According to hybrid DFT (HSE06), a Br-on-S substitution in rock-salt PbS has a distance from the Br atom to its nearest neighbour, Pb (charge +1) of 3.16 Å and a displacement of the Br atom from the lattice site (charge +1) of 0.01 Å.